## Ba2Sb2Se5 (P21)
r²SCAN+rVV10 results
calculated least direct gap with spin-orbit coupling: 1.32 eV

## Bi3S4Cl (#12)
r²SCAN+rVV10 results
calculated least direct gap with spin-orbit coupling: 0.46 eV